Computed values

4H-SiC, boron–silicon defect pair (BC–SiC), 4H polytype, charge 0, spin 1/2, on the quasi-cubic site of C and the quasi-cubic site of C, about C1 symmetry, nucleus: Si with 3 C at 1.88 to 1.89 Å and 1 B at 1.98 Å, 1.98 Å from the atom with the most spin by HSE06 hybrid DFT (remark: the isotropic part lacks core polarization) => isotropic ²⁹Si hyperfine parameter A_iso -78.5 MHz, axial component b of the ²⁹Si hyperfine tensor (A∥ = a + 2b) -15.9 MHz